Simulation summary

Compound  Case  Functional  Remark  Partial charge of the attacked boron from Bader analysis [e]  Bader effective charge of the departing N atom [e]
a-BN (sp²)  reaction B-N + H2S → B-SH + H-N of one molecule with one B-N bond, at one 1.41 Å bond picked for a low transition state, with the attacked B bonded to 3 N, and the leaving N to 3 B at angles of 112° and 123° to the bond, before the molecule comes  r²SCAN+rVV10  the glass is a bond-switching model  2.26  -2.28